DFT results

[r2SCAN+rVV10] clean diamond(001)-2×1, neutral Al atom on C's site, 1.01 nm² cell: ⟨d(Al–host)⟩ for the bonds of Al in the top atomic layer = 1.91 Å, mean aluminum–host bond length in the third atomic layer between the dimer rows = 2.06 Å